Calculated properties

Zn4Sn2TeSe5 (space group C2/m) / DFT-HSE06 / theoretical band gap: 0.00 eV
WRh3 (space group P6_3/mmc) / DFT-r2SCAN / theoretical band gap: 0.00 eV
Ca2EuLa3Zn3In3 (space group Imm2) / HSE12s / theoretical band gap: 0.00 eV
InSe (space group P-1) / r2SCAN+D3(BJ) / theoretical band gap: 1.34 eV [experiment: InSe (phase not stated): band gap 1.2 eV (direct, bulk)]
Y2SnGe (space group Pm) / DFT-HSE06 / theoretical band gap: 0.00 eV
Mo2SnN (space group P6_3/mmc) / r2SCAN+SOC / theoretical band gap: 0.00 eV
V3WSi2C2 (space group P3m1), on the lattice of V3WAl2C2 / DFT-HSE06 / theoretical band gap: 0.00 eV
Mg4La (space group I4/m) / MS1 / theoretical band gap: 0.00 eV
MgInAlO4 (space group R3m), +2% uniaxial strain along [0001] / DFT-HSE06 / theoretical band gap: 4.22 eV
Cu2AlBSe4 (space group I-4) / DFT-HSE06 / theoretical band gap: 2.65 eV
CsRb2InI6 (space group R3), on the lattice of CsRb2YI6 / GW (G0W0@HSE06) / theoretical band gap: 4.15 eV
GeCu2O4 (space group Fddd), -1% biaxial strain in the (110) plane / DFT-HSE06 / theoretical band gap: 3.18 eV